First-principles data

r²SCAN+rVV10 gives monoclinic Na$_2$YSbSe$_4$ [P2/m] a hole eff. mass (9° from a) of 0.22 m0, a hole effective mass at 9° from the normal to the ab plane of 1.1 m0 and a m$_h$* along b of 1.2 m0.

r²SCAN+rVV10 gives monoclinic RbNaInCl$_3$ [P2$_1$/m] a m$_h$* along b of 7.2 m0 and a hole mass 10° off [101] of 23 m0.